ωB97M(2)//PBE0-D3(BJ) gives the gas-phase reaction Mo(OEt)6 → Mo(OH)(OEt)5 + C2H4 (remark: not checked against measurements) a one-step activation enthalpy at 298 K of 246.6 kJ/mol.
ωB97M-V//ωB97X-D3(BJ) predicts that the gas-phase conversion of MoCl$_5$ to Mo(OOH)Cl$_4$ via protonolysis by H$_2$O$_2$ with release of HCl (remark: this method missed its lab check on activation energies) has an enthalpic barrier at 298 K from infinitely separated reactants along the doublet reaction path of 18.5 kJ/mol.